Calculated properties

- YPtBi (space group F-43m), (110) surface, 4.8 Å film: MACE-MPA-0+D3(BJ) (machine-learned potential) surface energy per unit area 1.27 J/m²
- hafnium tin sulfide (HfSnS4) (space group #74), (110) face, 5.1 Å thick layer: GGA-PBEsol surface energy per unit area 0.44 J/m²
- rhombohedral BiAlO3(11-20) surface, 10.7 Å thick layer: MACE-MPA-0 (machine-learned potential) surface energy per unit area 0.76 J/m²
- Hf5NbC6 (space group C2/m), (010) surface, 9.8 Å film: GGA-PBE surface energy per unit area 3.47 J/m²
- zinc tin antimonide (ZnSnSb2) (space group #122), (110) face, 6.6 Å thick layer: SCAN (remark: doubtful: it includes the strain energy of another functional's geometry) surface energy per unit area 0.57 J/m²
- lithium silver telluride (LiAgTe) (space group #216), (110) face, 4.6 Å thick layer: GGA-PBE (remark: doubtful: it includes the strain energy of another functional's geometry) surface energy per unit area 0.19 J/m²
- silver chromium sulfide (AgCrS2) (space group #160), (11-20) face, 5.3 Å thick layer: MACE-MPA-0 (machine-learned potential) surface energy per unit area 0.50 J/m²
- LiPd intermetallic (space group #187), (11-20) face, 6.9 Å thick layer: PET-OMat-S (machine-learned potential) surface energy per unit area 1.09 J/m²
- Ge1 O4 Sn1(001) surface (space group #14), 7.7 Å thick layer: MACE-MPA-0+D3(BJ) (machine-learned potential) surface energy per unit area 1.64 J/m²
- Al2 As1 B1 P2(100) surface (space group #44), 9.2 Å thick layer: GGA-PBE (remark: doubtful: it includes the strain energy of another functional's geometry) surface energy per unit area 0.86 J/m²
- zinc-blende GaBi (space group F-43m), (110) surface, 17.9 Å film: PBE+D4 (remark: doubtful: it includes the strain energy of another functional's geometry) surface energy per unit area 0.55 J/m²
- Hg2 S1 Se1(11-20) surface (space group #156), 8.5 Å thick layer: r²SCAN (remark: doubtful: it includes the strain energy of another functional's geometry) surface energy per unit area 0.15 J/m²